{"compound": "Cu₂Co", "space_group": "I4/mmm, tetragonal", "system": "(001)-oriented surface, 5.5 Å film", "method": "PBEsol", "work function φ [eV]": 4.86}
{"compound": "W₂Nb", "space_group": "I4/mmm, tetragonal", "system": "neutral tungsten on the niobium site (WNb), under -1.6% of biaxial strain in the (001) plane, 27-atom cell, Nb-rich", "method": "PBE", "formation energy E_f [eV]": 0.13}